Calculated properties

The 119Sn Mössbauer spectrum of Pd6AlSn2 (P-62m) was studied in r²SCAN, where its Sn Mössbauer shift δ (w.r.t. CaSnO₃ or SnO₂) equals 1.62 mm/s, its tin quadrupole splitting Δ equals -1.05 mm/s, its EFG tensor eigenvalue V_zz for Sn equals 12.7 ×10²¹ V/m² and its electric field gradient asymmetry η at the tin nucleus equals 0.00. CrGeNbO₆ (P4₂nm, #102) was studied in r²SCAN+U, where its shortest Ge–O bond length equals 1.88 Å, its shortest Nb–O bond length equals 1.94 Å and its shortest Cr–O bond length equals 1.97 Å. Y2ScAuN (P4/mmm) was studied in r²SCAN, where its N_4d(E_F) of Y in states/(eV·Y atom) equals 0.56, its N_3d(E_F) of Sc in states/(eV·Sc atom) equals 0.60, its N_5d(E_F) of Au in states/(eV·Au atom) equals 0.086 and its N_2p(E_F) of N in states/(eV·N atom) equals 0.013. pyrite-type rhodium disulphide was studied in r²SCAN, where its bulk modulus K equals 134 GPa.